Computed values

crystal & space group & theory & remark & result \\
\hline
Be4 Cd1 Mg1 Te6 & P3 & optPBE-vdW & - & hole effective mass (harmonic mean over directions) 0.377 m_e; mixing energy relative to Be$_5$CdTe$_6$ and Mg$_5$CdTe$_6$ in the P31m structure 40.50 meV/atom \\
Ag1 Cd2 In1 S2 Se2 & Fmm2 & r²SCAN & - & hole effective mass (harmonic mean over directions) 0.348 m_e \\
BeMgCd2Se4 & P-42m & PBEsol & - & hole effective mass (harmonic mean over directions) 0.343 m_e; Voigt–Reuss–Hill shear modulus 20.54 GPa; Hill Young's modulus E$_H$ 54.92 GPa; single-crystal elastic constant C11 75.81 GPa; single-crystal elastic constant C12 47.23 GPa; single-crystal elastic constant C13 47.55 GPa \\
Sr2ScNbO6 & Fm-3m & optB88-vdW & doubtful & hole effective mass (harmonic mean over directions) 1.280 m_e \\
Pb3 S1 Te3 Zn1 & R3m & mTASK & - & hole effective mass (harmonic mean over directions) 0.195 m_e \\
Fr2CdH4 & I4/mmm & r²SCAN & doubtful & hole effective mass (harmonic mean over directions) 1.389 m_e \\
Cs1 Na1 O2 Pd1 & C2/m & HSE06 & doubtful & hole effective mass (harmonic mean over directions) 2.713 m_e \\
Cd1 Lu1 O1 P1 & R$\bar{3}$m & r²SCAN+D3(BJ)-ATM & - & hole effective mass (harmonic mean over directions) 0.422 m_e \\
In2 La1 O6 Sc1 & R$\bar{3}$ & PBEsol & doubtful & hole effective mass (harmonic mean over directions) 2.363 m_e \\
Mg2 O8 P2 Sr1 & R$\bar{3}$ & r²SCAN & doubtful & hole effective mass (harmonic mean over directions) 2.429 m_e \\
Zn2AsN3 & Cmc21 & r²SCAN & - & hole effective mass (harmonic mean over directions) 0.930 m_e; largest normal-mode wavenumber at the simulation cell's Brillouin-zone center 812.2 cm⁻¹ \\
K6PbGeSe6 & Cm & PBEsol & doubtful & hole effective mass (harmonic mean over directions) 0.732 m_e \\
InSeF & P63mc & SCAN & - & hole effective mass (harmonic mean over directions) 0.168 m_e \\
Na2 Ra1 Se4 Sn1 & I$\bar{4}$2m & r²SCAN+D3(BJ) & - & hole effective mass (harmonic mean over directions) 1.090 m_e; largest normal-mode wavenumber at the simulation cell's Brillouin-zone center 237.0 cm⁻¹ \\
Mg1 P1 Rb1 & P4/nmm & TASK & - & hole effective mass (harmonic mean over directions) 0.865 m_e \\
Mg2 Se5 Te1 Zn4 & P3m1 & r²SCAN & - & hole effective mass (harmonic mean over directions) 0.341 m_e \\
As1 Au2 O8 P1 & C2 & r²SCAN & doubtful & hole effective mass (harmonic mean over directions) 2.444 m_e \\
K2 S4 Zn1 Zr1 & P2/m & r²SCAN & - & hole effective mass (harmonic mean over directions) 0.629 m_e \\
Pb2 Rb2 S1 Te2 & C2/m & PBEsol & - & hole effective mass (harmonic mean over directions) 0.480 m_e; Voigt–Reuss–Hill shear modulus 4.82 GPa; Hill Young's modulus E$_H$ 13.13 GPa; largest normal-mode wavenumber at the simulation cell's Brillouin-zone center 206.9 cm⁻¹; Poisson's ratio (Voigt–Reuss–Hill average) 0.362; speed of sound (longitudinal, polycrystalline) 2.081 km/s \\
BaSrW2O8 & I-4 & PBEsol & - & hole effective mass (harmonic mean over directions) 2.592 m_e; Voigt–Reuss–Hill shear modulus 28.45 GPa; Hill Young's modulus E$_H$ 74.68 GPa; largest normal-mode wavenumber at the simulation cell's Brillouin-zone center 920.0 cm⁻¹; mixing energy relative to BaWO$_4$ and SrWO$_4$ in the I41/a structure 8.730 meV/atom; Poisson's ratio (Voigt–Reuss–Hill average) 0.312 \\
Na2CdTe2 & P3m1 & r²SCAN & - & hole effective mass (harmonic mean over directions) 0.338 m_e \\
Ca1 O6 Ta2 & P$\bar{3}$1m & r²SCAN & - & hole effective mass (harmonic mean over directions) 2.159 m_e; Voigt–Reuss–Hill shear modulus 55.86 GPa; Hill Young's modulus E$_H$ 144.3 GPa; single-crystal elastic constant C11 281.1 GPa; single-crystal elastic constant C12 140.9 GPa \\
Bi1 O4 Sb1 & I4$_1$/a & r²SCAN & - & hole effective mass (harmonic mean over directions) 1.426 m_e; largest normal-mode wavenumber at the simulation cell's Brillouin-zone center 714.5 cm⁻¹ \\
Cd5 S1 Se4 & R3m & PBEsol & - & hole effective mass (harmonic mean over directions) 0.160 m_e; Voigt–Reuss–Hill shear modulus 15.83 GPa; Hill Young's modulus E$_H$ 43.23 GPa; single-crystal elastic constant C11 79.64 GPa; single-crystal elastic constant C12 42.65 GPa \\